Si(110) surface with all other sites capped by H, band of the bend of GeH bonded to Ge and two Si (2 modes per cell) at the reacting site before the step CH3* + H* → CH4(g) (at two bonded surface atoms (Ge-CH3 and Ge-H)), 1.3 nm² cell by DFT-PBEsol (remark: not checked against measurements; rough, from few k-points) → per-cell infrared absorption intensity summed over x and y in the surface plane 450 km/mol
amorphous InGaZnO4 surface model (OH coverage = 6.9 nm⁻²), band of the Ga-O stretch of O bonded to Ga, In and Zn (mixed with the Zn-O stretch of O bonded to two Ga and two Zn; one mode per cell) at the reacting site after the step O-H* + ZnEt2 → O-ZnEt* + C2H6, 1.2 nm² cell by DFT-PBEsol (remark: not checked against measurements; one small patch, and a learned potential made the glass; the product may have lower forms; less sure, as it couples to atoms that were held) → IR intensity per cell with the field normal to the surface 13 km/mol
β-Si3N4(10-10) with 4.5 NH2/nm² and 4.5 NH/nm², band of the Si-N stretch of NH2 bonded to Si (2 modes per cell) at the reacting site after the step N-H* + HfCl4 → N-HfCl3* + HCl, 1.3 nm² cell by rev-vdW-DF2 (remark: not checked against measurements; the product may have lower forms) → IR intensity per cell with the field normal to the surface 5.0 km/mol
dehydroxylated α-quartz SiO2(0001) with a siloxane-bridge termination, band of the rock of CH3 bonded to N (the 2nd highest in wavenumber of 4 such; one mode per cell) at the reacting site after the step SiMe3(NMe2) → SiMe3* + NMe2*, 1.4 nm² cell by DFT-PBEsol (remark: not checked against measurements; the product may have lower forms) → IR intensity per cell with the field normal to the surface 1.1 km/mol
hydroxylated m-HfO2(001) surface at a bridging OH coverage of 7.6 nm⁻², band of the Hf-O stretch of OH bonded to three Hf (mixed with the symmetric Hf-O stretch of OH bonded to two Hf; the higher in wavenumber of 2 such; one mode per cell) at the reacting site before the step O-H* + O-HfCl3* → (O)2HfCl2* + HCl (earlier: HfCl4 binds at O-H and loses Cl as HCl; one surface proton had also moved), 1.1 nm² cell by rev-vdW-DF2 (remark: not checked against measurements; less sure, as it couples to atoms that were held) → IR intensity per cell with the field normal to the surface 0.0 km/mol
bare Mo(110), band of the Mo-C stretch of C bonded to three Mo, O and Ru (one mode per cell) at the reacting site after the step Ru(dmbd)(CO)3 → Ru(dmbd)(CO)2* + CO* (dmbd = 2,3-dimethylbutadiene), 1.1 nm² cell by DFT-PBEsol (remark: not checked against measurements; the product may have lower forms) → IR intensity per cell with the field normal to the surface 0.5 km/mol
otherwise clean GaN(10-10), band of the bend of GaH bonded to three N (mixed with the antisymmetric Ga-N stretch of NH bonded to three Ga; skeletal bend at NH bonded to three Ga; one mode per cell) at the reacting site before the step H* + H* → H2(g) (at two bonded surface atoms (Ga-H and N-H)), 1.3 nm² cell by DFT-PBEsol (remark: not checked against measurements) → IR intensity per cell with the field normal to the surface 5.2 km/mol